At the PBEsol level, GaPS2Se2 in C2 shows a mean atomic volume of 23.8 A^3/atom.